Within HSE06 ΔSCF on r2SCAN+rVV10 geometries, a Cl atom (bonded to B, and to Hf of the surface) of intact adsorbed BCl3 on amorphous HfO2 surface at a coverage of 6.7 OH per nm² (adsorbate coverage of 0.84 per nm²) (remark: not checked against measurements; one small patch, and a learned potential made the glass; a bond of the surface opens) is found to have a Cl 2p3/2 binding energy shift relative to Cl bonded to B in gas-phase BCl3 of -3.30 eV.